First-principles data

Task: estimate the r2SCAN meta-GGA result for La2IrPdCu (P4/nmm).
Answer: magnitude of e²qQ/h at the Cu site 8.96 MHz and highest Cu NQR frequency 4.48 MHz

Q: What does r2SCAN meta-GGA give for Ca2Co2GaC (Immm)?
A: The magnitude of e²qQ/h at the Co site is 47.2 MHz, the highest Co NQR frequency is 9.65 MHz, the EFG tensor eigenvalue V<sub>zz</sub> for Ga is -13.7 ×10²¹ V/m², the Ga-site field-gradient asymmetry parameter is 0.64, the magnitude of e²qQ/h at the Ga site is 56.7 MHz and the highest Ga NQR frequency is 30.2 MHz.

Q: What does r2SCAN meta-GGA give for RbKRuO<sub>4</sub> (rubidium potassium ruthenium oxide) (P2<sub>1</sub>/m, no. 11)?
A: The magnitude of e²qQ/h at the K site is 2.42 MHz, the highest K NQR frequency is 1.21 MHz, the EFG tensor eigenvalue V<sub>zz</sub> for Ru is -1.40 ×10²¹ V/m², the Ru-site field-gradient asymmetry parameter is 0.57, the magnitude of e²qQ/h at the Ru site is 15.5 MHz and the highest Ru NQR frequency is 4.41 MHz.

Task: estimate the r2SCAN meta-GGA result for intermetallic Sr<sub>2</sub>Au<sub>4</sub>ZnGa<sub>3</sub> (P-4m2, no. 115).
Answer: magnitude of e²qQ/h at the Zn site 7.74 MHz and highest Zn NQR frequency 2.32 MHz

Task: estimate the r2SCAN meta-GGA result for intermetallic Sc<sub>6</sub>NiAl<sub>2</sub> (P-62m, no. 189).
Answer: magnitude of e²qQ/h at the Al site 11.7 MHz and highest Al NQR frequency 3.51 MHz

Q: What does r2SCAN meta-GGA give for CaBiTeO<sub>6</sub> (P-31c, no. 163)?
A: The magnitude of e²qQ/h at the O site is 6.30 MHz and the highest O NQR frequency is 1.68 MHz.

Task: estimate the r2SCAN meta-GGA result for intermetallic HfMnAl<sub>2</sub> (Cmcm, no. 63).
Answer: magnitude of e²qQ/h at the Mn site 31.3 MHz, highest Mn NQR frequency 8.37 MHz, EFG tensor eigenvalue V<sub>zz</sub> for Al 1.74 ×10²¹ V/m², Al-site field-gradient asymmetry parameter 0.08, magnitude of e²qQ/h at the Al site 6.18 MHz and highest Al NQR frequency 1.85 MHz

Q: What does r2SCAN+U give for CoAlW<sub>2</sub>O<sub>8</sub> (cobalt aluminum tungsten oxide) (P-1, no. 2)?
A: The magnitude of e²qQ/h at the Al site is 5.38 MHz and the highest Al NQR frequency is 1.44 MHz.

Task: estimate the r2SCAN meta-GGA result for Y8GeSe4S3 (R-3m).
Answer: magnitude of e²qQ/h at the S site 1.42 MHz and highest S NQR frequency 0.712 MHz

Q: What does r2SCAN meta-GGA give for intermetallic CaNiRhGa<sub>2</sub> (I-4m2, no. 119)?
A: The magnitude of e²qQ/h at the Ga site is 11.5 MHz and the highest Ga NQR frequency is 5.76 MHz.

Q: What does r2SCAN+U give for Mg6MnCrO8 (P4/mmm)?
A: The magnitude of e²qQ/h at the Cr site is 17.4 MHz and the highest Cr NQR frequency is 8.71 MHz.

Task: estimate the r2SCAN meta-GGA result for intermetallic Ca<sub>2</sub>MnPt<sub>2</sub> (Immm, no. 71).
Answer: magnitude of e²qQ/h at the Mn site 71.4 MHz and highest Mn NQR frequency 19.7 MHz

Task: estimate the r2SCAN meta-GGA result for NiAs-type NiBi (P63/mmc).
Answer: magnitude of e²qQ/h at the Bi site 161 MHz and highest Bi NQR frequency 26.8 MHz

Q: What does r2SCAN+rVV10 give for KCeGeSe<sub>4</sub> (P2<sub>1</sub>, no. 4)?
A: The magnitude of e²qQ/h at the Ge site is 9.85 MHz and the highest Ge NQR frequency is 1.58 MHz.

Q: What does r2SCAN meta-GGA give for La<sub>3</sub>MnAl<sub>3</sub>Ge<sub>2</sub> (lanthanum manganese aluminum germanide) (P-62m, no. 189)?
A: The magnitude of e²qQ/h at the Mn site is 28.4 MHz, the highest Mn NQR frequency is 8.53 MHz, the EFG tensor eigenvalue V<sub>zz</sub> for Al is -1.95 ×10²¹ V/m², the Al-site field-gradient asymmetry parameter is 0.01, the magnitude of e²qQ/h at the Al site is 6.92 MHz and the highest Al NQR frequency is 2.08 MHz.

Q: What does r2SCAN+rVV10 give for C<sub>7</sub>H<sub>9</sub>CuNO<sub>7</sub>P<sub>2</sub> (P-1, no. 2)?
A: The magnitude of e²qQ/h at the Cu site is 63.0 MHz and the highest Cu NQR frequency is 31.5 MHz.

Task: estimate the r2SCAN meta-GGA result for intermetallic TiMnGa<sub>5</sub> (P4/mmm, no. 123).
Answer: magnitude of e²qQ/h at the Mn site 7.24 MHz and highest Mn NQR frequency 2.17 MHz

Q: What does r2SCAN+U give for Sr<sub>7</sub>CaMn<sub>2</sub>Fe<sub>6</sub>O<sub>24</sub> (Amm2, no. 38)?
A: The magnitude of e²qQ/h at the Mn site is 9.65 MHz and the highest Mn NQR frequency is 2.89 MHz.

Task: estimate the r2SCAN+rVV10 result for SrCa2Cl6 (P-31m).
Answer: magnitude of e²qQ/h at the Ca site 0.453 MHz, highest Ca NQR frequency 0.097 MHz, EFG tensor eigenvalue V<sub>zz</sub> for Cl -4.00 ×10²¹ V/m², Cl-site field-gradient asymmetry parameter 0.59, magnitude of e²qQ/h at the Cl site 7.90 MHz and highest Cl NQR frequency 4.17 MHz

Task: estimate the r2SCAN meta-GGA result for Eu(OH)Cl (P6<sub>3</sub>mc, no. 186).
Answer: magnitude of e²qQ/h at the O site 7.57 MHz, highest O NQR frequency 2.27 MHz, EFG tensor eigenvalue V<sub>zz</sub> for H 4.36 ×10²¹ V/m², H-site field-gradient asymmetry parameter 0.00, magnitude of e²qQ/h at the H site 0.301 MHz and highest H NQR frequency 0.226 MHz

Task: estimate the r2SCAN+rVV10 result for MgSb<sub>2</sub>S<sub>4</sub> (C2/m, no. 12).
Answer: magnitude of e²qQ/h at the Sb site 304 MHz and highest Sb NQR frequency 90.9 MHz

Q: What does r2SCAN meta-GGA give for intermetallic Zr<sub>6</sub>InBi (Amm2, no. 38)?
A: The magnitude of e²qQ/h at the Bi site is 87.9 MHz and the highest Bi NQR frequency is 14.0 MHz.

Q: What does r2SCAN meta-GGA give for Fe<sub>2</sub>CoInN (iron cobalt indium nitride) (P4/mmm, no. 123)?
A: The magnitude of e²qQ/h at the N site is 0.629 MHz and the highest N NQR frequency is 0.472 MHz.

Q: What does r2SCAN+rVV10 give for Rb<sub>2</sub>CaBe<sub>2</sub>Se<sub>4</sub> (rubidium calcium beryllium selenide) (C2/m, no. 12)?
A: The magnitude of e²qQ/h at the Ca site is 3.53 MHz, the highest Ca NQR frequency is 0.753 MHz, the EFG tensor eigenvalue V<sub>zz</sub> for Be is -0.31 ×10²¹ V/m², the Be-site field-gradient asymmetry parameter is 0.12, the magnitude of e²qQ/h at the Be site is 0.398 MHz and the highest Be NQR frequency is 0.200 MHz.